Bi2Te2S(0001)/TaON(100) interface by r2SCAN+rVV10 with HSE06 band edges -> valence band offset (Bi2Te2S relative to TaON) 2.19 eV, conduction band offset (Bi2Te2S relative to TaON) -0.655 eV
In0.1875Ga0.8125N/Al0.0625Ga0.9375N heterojunction, coherently strained to (10−10)-oriented GaN by HSE06 + spin-orbit coupling -> conduction band offset (Al0.0625Ga0.9375N relative to In0.1875Ga0.8125N) 0.555 eV, calculated band gap Eg of In0.1875Ga0.8125N 2.48 eV, calculated band gap Eg of Al0.0625Ga0.9375N 3.32 eV
Pt3Ge2(100) on top of BaNiF6(10-10) by r2SCAN+rVV10 -> minimum distance across the interface d_min 1.82 angstrom, interface dipole -2.10 eV
BiGeTe3 (P-31m, trigonal), (0001) slab by r2SCAN+D4 -> specific surface energy 0.11 J m⁻²
Ge/Si0.3125Ge0.6875 heterojunction, coherently strained to (110)-oriented Si0.03125Ge0.96875 by HSE06 + spin-orbit coupling -> conduction band offset (Si0.3125Ge0.6875 relative to Ge) -0.0133 eV, valence band offset (Ge relative to Si0.3125Ge0.6875) 0.218 eV, calculated band gap Eg of Ge 0.710 eV, calculated band gap Eg of Si0.3125Ge0.6875 0.915 eV
Ag3PO4(110)/PbSe(110) interface by r2SCAN+rVV10 with HSE06 band edges -> valence band offset (Ag3PO4 relative to PbSe) -1.42 eV, conduction band offset (Ag3PO4 relative to PbSe) 0.0343 eV
Rh(001) coating on rock salt-type SrO(110) by r2SCAN+rVV10 (remark: this method failed a lab check: a work of adhesion's change between two substrates) -> work of separation 1.74 J m⁻², Wad (capped at 2γ_metal) 1.74 J m⁻², contact angle θ 116 °
NiBr2(0001) contacted by Nb3Te(111) by r2SCAN+rVV10 with HSE06 band edges (remark: this method failed a lab check: a barrier's change between two metals on one substrate) -> Schottky barrier Φn 1.05 eV, Schottky barrier Φp 2.23 eV
Zn(0001) contact to monolayer SnSe2 by r2SCAN+rVV10 with HSE06 band edges (remark: this method failed a lab check: a barrier's change between two contacts, against spectra) -> Schottky barrier Φn 0.0437 eV, Schottky barrier Φp 1.39 eV
P42/mnm MoO2(101) on R-3m Bi(01-12), fit 2 by r2SCAN+rVV10 -> work of separation 0.904 J m⁻², minimum distance across the interface d_min 2.79 angstrom
Ta(110) coating on rhombohedral trifluoride-type AlF3(01−12) by r2SCAN+rVV10 (remark: this method failed a lab check: a work of adhesion's change between two substrates) -> work of separation 1.00 J m⁻², Wad (capped at 2γ_metal) 1.00 J m⁻², contact angle θ 130 °
CdAs2O6(10-11) on top of hexagonal MoTe2(0001) by r2SCAN+rVV10 -> work of separation 0.376 J m⁻², minimum distance across the interface d_min 3.11 angstrom, interface dipole 0.628 eV
amorphous SiO2/HfO2 interface modified by an oxide layer of 50 at.% In and 50 at.% Ti on a cation basis by r2SCAN (remark: a learned potential made the glass) -> ΔVth -0.048 V, thickness gain 2.43 angstrom, energy difference ΔE per cation relative to the parent oxide crystal 0.275 eV
monoclinic HfZrO4(001) [ferroelectric hafnia (100)] on top of HfS3(001) by r2SCAN+rVV10 -> work of separation 0.354 J m⁻², minimum distance across the interface d_min 3.04 angstrom, interface dipole 0.297 eV
Pd3B(010) on top of Bi2Te2Se(0001) by r2SCAN+rVV10 (remark: this method failed a lab check: work of separation) -> work of separation 1.36 J m⁻²
P-3m1 Ge2Sb2Te5(0001) on Immm K2PtS2(001) by r2SCAN+rVV10 -> work of separation 0.379 J m⁻², minimum distance across the interface d_min 3.46 angstrom, interface dipole 2.01 eV
I4/mmm Hf3Te2(001) on R-3m LaCuO2(01-12) by r2SCAN+rVV10 (remark: this method failed a lab check: work of separation) -> work of separation 0.422 J m⁻²
GeS(100) on top of La2Si2O7(001) by r2SCAN+rVV10 -> work of separation 0.602 J m⁻², minimum distance across the interface d_min 1.96 angstrom, interface dipole 1.39 eV
W3In/a-SiO2 interface by r2SCAN (remark: a learned potential made the glass) -> WF_eff 4.10 eV, vacuum work function of the electrode cleaved from the insulator 4.28 eV, W_sep (unrelaxed) 0.264 J m⁻²
monolayer Bi2Te2Se stacked on monolayer GeI2 by r2SCAN+rVV10 -> interlayer binding energy 11.5 meV/Å², interfacial distance 3.74 angstrom, interface dipole 0.0616 eV
NbV/a-HfO2 interface by r2SCAN (remark: a learned potential made the glass; this method failed a lab check: effective work function on HfO₂) -> WF_eff 3.69 eV
TaB2(0001) on top of ZnGeAs2(110) by r2SCAN+rVV10 -> minimum distance across the interface d_min 2.49 angstrom, interface dipole 0.426 eV
Sc2O2S(0001)/Si(111) interface by r2SCAN+rVV10 with HSE06 band edges -> valence band offset (Sc2O2S relative to Si) -1.97 eV, conduction band offset (Sc2O2S relative to Si) 0.156 eV
Mg(10-10) on top of Mg3Nb6O11(0001) by r2SCAN+rVV10 (remark: this method failed a lab check: work of separation) -> work of separation 1.65 J m⁻²